Calculated properties

At the r2SCAN+U with the gap of HSE06, with independent particles level, Mg11V6O26 [P-1] (gap: HSE06, wavelength: 223, period: 100, width: 30, height: 150) shows a 223 nm refractive index (RI) of the film of 2.67 and an imaginary part of the film's refractive index at 223 nm of 0.55.
According to r2SCAN meta-GGA, ZnBeSi$_2$P$_4$ [I-42m, #121] has a magnetic moment of 0.00 μB/atom.
According to r2SCAN meta-GGA, TlAu$_3$Li$_6$ [P2$_1$/m, #11] (wavelength: 1240, thickness: 10) has a CIE 1976 colour parameter b* of 0.0, a chroma √(a*² + b*²) of 1, a solar-weighted absorptance of a planar surface of 26 %, a visible light transmission (VLT) at 10 nm film thickness of 25 %, a spectral bandwidth of optical hyperbolicity of 0.00 eV and a reflectance difference between polarizations at 1240 nm of 9 points.
According to r2SCAN, at 300 K with vibrations, MgCoNi [Amm2] has a mean atomic volume at T = 300 K (r²SCAN, lattice vibrations included) of 13.20 A^3/atom.